Computed values

trigonal Zr3Mn8Si (P3m1, #156), treated as non-magnetic / PBE / density of states within about 0.4 eV of the Fermi level: 1.212 states/eV per atom
monoclinic ordered SnS0.75Se0.5Te0.75 (Pm, #6) / vdW-DF2 / density of states within about 0.4 eV of the Fermi level: 0.308 states/eV per atom
orthorhombic FePO4 (Cmcm, #63), (001)-plane biaxial strain: +2%, cell clamped out of plane / PBEsol (remark: doubtful: the average over energy may be far from the value at the Fermi level itself, and can even change the other way) / density of states within about 0.4 eV of the Fermi level: 0.238 states/eV per atom / spin polarisation near the Fermi level: -14.67 %
Ti3Mo3Al2C4 (P3m1) / PBE / density of states within about 0.4 eV of the Fermi level: 0.509 states/eV per atom
trigonal AuSbAsCl (P3m1, #156), under an applied pressure of 6 GPa / r2SCAN+rVV10 / density of states within about 0.4 eV of the Fermi level: 0.369 states/eV per atom
trigonal ordered Ta0.5Nb1.5VN3 (P3m1, #156), (0001)-plane biaxial strain: +1.5%, cell clamped out of plane / PBE / density of states within about 0.4 eV of the Fermi level: 0.199 states/eV per atom / energy relative to the unstrained cell: 10.35 meV/atom / mean in-plane stress, positive in tension: 10.72 GPa
trigonal TiMo2NbS8 (P3m1, #156) / LDA / density of states within about 0.4 eV of the Fermi level: 0.316 states/eV per atom
hexagonal Fe2InSb (P-6m2, #187) / PBE / density of states within about 0.4 eV of the Fermi level: 0.799 states/eV per atom / spin polarisation near the Fermi level: -26.74 % / largest spin moment on one atom: 2.079 μB
hexagonal ordered W0.25Mo0.75N (P63mc, #186), under an applied pressure of 7.5 GPa / r2SCAN+SOC / density of states within about 0.4 eV of the Fermi level: 0.365 states/eV per atom
Hf2ZrTi3N6 (Cm) / PBEsol / density of states within about 0.4 eV of the Fermi level: 0.365 states/eV per atom
orthorhombic VCo3Si8 (Cmmm, #65) / PBE / density of states within about 0.4 eV of the Fermi level: 0.523 states/eV per atom
monoclinic ordered Hf0.8Zr0.2S2 (C2/m, #12) / PBEsol / density of states within about 0.4 eV of the Fermi level: 0.225 states/eV per atom
TaCo3 (R-3m), +4.5% uniaxial strain along [0001] / PBEsol / density of states within about 0.4 eV of the Fermi level: 1.211 states/eV per atom / energy relative to the unstrained cell: 31.24 meV/atom / uniaxial stress, positive in tension: 18.89 GPa
monoclinic ReMoS2Se2 (Pm, #6) / LDA / density of states within about 0.4 eV of the Fermi level: 0.385 states/eV per atom
α-AgF2 (Pbca, #61), ε_[100] = -1%, uniaxial / r2SCAN+D3(BJ) / density of states within about 0.4 eV of the Fermi level: 0.525 states/eV per atom / energy relative to the unstrained cell: 0.199 meV/atom / uniaxial stress, positive in tension: -0.403 GPa
orthorhombic CoNi3Si8 (Pmmm, #47), (001) biaxial strain, ε = +2% / PBEsol / density of states within about 0.4 eV of the Fermi level: 0.237 states/eV per atom
monoclinic ordered Ta1.5Nb1.5CN2 (Cm, #8), under an applied pressure of 7.5 GPa / r2SCAN / density of states within about 0.4 eV of the Fermi level: 0.320 states/eV per atom
rhombohedral In5Au2Sb7 (R3m, #160), in the In5Ga2Sb7 lattice / LAK / density of states within about 0.4 eV of the Fermi level: 0.275 states/eV per atom
monoclinic HfZr2N3 (C2/m, #12), -3% uniaxial deformation along [001], cell otherwise fixed / r2SCAN / density of states within about 0.4 eV of the Fermi level: 0.301 states/eV per atom / energy relative to the unstrained cell: 16.88 meV/atom / uniaxial stress, positive in tension: -15.46 GPa
AuCuSn2 (R-3) / PBE / density of states within about 0.4 eV of the Fermi level: 0.321 states/eV per atom
orthorhombic CoZn2O3 (Cmc21, #36), in the ferromagnetic phase / PBE (remark: doubtful) / density of states within about 0.4 eV of the Fermi level: 0.171 states/eV per atom / spin polarisation near the Fermi level: -85.28 %
monoclinic InCuO (C2/m, #12) / LDA / density of states within about 0.4 eV of the Fermi level: 0.202 states/eV per atom
monoclinic ordered Ta0.25Nb0.75N (C2, #5), ordered, space group C2, 44% unlike pairs / PBEsol / density of states within about 0.4 eV of the Fermi level: 0.112 states/eV per atom / energy relative to the C2 order with 50% unlike pairs: -0.509 meV/atom
hexagonal Na2OsSe4 (P-62m, #189) / r2SCAN+rVV10 / density of states within about 0.4 eV of the Fermi level: 0.698 states/eV per atom
monoclinic TaSn3Se8 (P2/m, #10), (010) biaxial strain, ε = +0.5% / PBE+D3(BJ) / density of states within about 0.4 eV of the Fermi level: 0.240 states/eV per atom / energy relative to the unstrained cell: 0.318 meV/atom / mean in-plane stress, positive in tension: 0.412 GPa
monoclinic Ta2WTiO8 (Pm, #6) / revTPSS / density of states within about 0.4 eV of the Fermi level: 0.455 states/eV per atom
trigonal TaVN2 (P3m1, #156) / r2SCAN+rVV10 / density of states within about 0.4 eV of the Fermi level: 0.535 states/eV per atom
TaNbSeSTe2 (P3m1), at 2 GPa / LDA / density of states within about 0.4 eV of the Fermi level: 0.756 states/eV per atom
PdS2 (Pbca), on the lattice of PdSe2 / optB88-vdW / density of states within about 0.4 eV of the Fermi level: 0.652 states/eV per atom
monoclinic WV3O8 (C2/m, #12) / BLYP / density of states within about 0.4 eV of the Fermi level: 0.511 states/eV per atom / spin polarisation near the Fermi level: 79.75 % / largest spin moment on one atom: 1.521 μB
orthorhombic Li6CoMnN4 (I222, #23) / WC (remark: doubtful) / density of states within about 0.4 eV of the Fermi level: 0.407 states/eV per atom / shear modulus (Hill average): 72.70 GPa / Young's modulus (Hill average): 178.9 GPa / Poisson's ratio (Hill average): 0.231 / longitudinal speed of sound in a polycrystal: 7.913 km/s / transverse speed of sound in a polycrystal: 4.682 km/s
monoclinic HfNbV2S8 (P2/m, #10) / LDA (remark: doubtful: the cells may be in different spin or electronic states, so their differences needn't come from the stated change) / density of states within about 0.4 eV of the Fermi level: 0.620 states/eV per atom